First-principles data

Task: estimate the GGA-PBE result for Va_Nb^0 (6-fold site) in trigonal Ta3Nb2VN6 (space group P3) (36-site supercell).
Answer: density of states within about 0.4 eV of the Fermi energy 0.254 states/eV per atom

Q: What does LAK give for Au substituting for Ag in Li2AgSn (space group F-43m) (1 in 8)?
A: The density of states within about 0.4 eV of the Fermi energy is 0.245 states/eV per atom.

Task: estimate the GGA-PBE result for tetragonal Ti3NbN4 (space group P4/mmm).
Answer: density of states within about 0.4 eV of the Fermi energy 0.453 states/eV per atom

Task: estimate the r2SCAN meta-GGA result for a vanadium dopant on a W site in trigonal Hf2Nb3WN6 (space group P3m1) (substituted fraction x = 1/4) (remark: doubtful: the average over energy may be far from the value at the Fermi level itself, and can even change the other way).
Answer: density of states within about 0.4 eV of the Fermi energy 0.317 states/eV per atom

Task: estimate the GGA-PBEsol result for P_Se in a sheet of hafnium(IV) selenide (12.5% P-doped).
Answer: density of states within about 0.4 eV of the Fermi energy 0.268 states/eV per atom

Q: What does vdW-DF-cx give for trigonal Sn4SSe5Te2 (space group P3m1)?
A: The density of states within about 0.4 eV of the Fermi energy is 0.292 states/eV per atom.

Task: estimate the GGA-PBEsol result for As_i^0 in monoclinic ordered NbAs0.375P0.625 (space group Cm) (32-site supercell).
Answer: density of states within about 0.4 eV of the Fermi energy 0.390 states/eV per atom

Task: estimate the WC result for orthorhombic VTaMoNbO8 (space group Cmm2) (remark: doubtful).
Answer: density of states within about 0.4 eV of the Fermi energy 0.498 states/eV per atom and spin polarization near the Fermi level 60.50 %

Q: What does DFT-LDA give for Br_S in 1T-tantalum(IV) sulfide (substituted fraction x = 1/18)?
A: The density of states within about 0.4 eV of the Fermi energy is 0.361 states/eV per atom.

Q: What does GGA-PBE give for hexagonal YRu3B2 (space group P6/mmm)?
A: The density of states within about 0.4 eV of the Fermi energy is 0.667 states/eV per atom.

Task: estimate the r2SCAN meta-GGA result for trigonal ordered InP0.5Sb0.5 (space group P3m1) (+0.5% biaxial strain in the (0001) plane).
Answer: density of states within about 0.4 eV of the Fermi energy 0.034 states/eV per atom

Task: estimate the DFT-LDA result for In substituting for Si (next to 4 C) in Si4C3Ge (space group Amm2) (1 in 16).
Answer: density of states within about 0.4 eV of the Fermi energy 0.078 states/eV per atom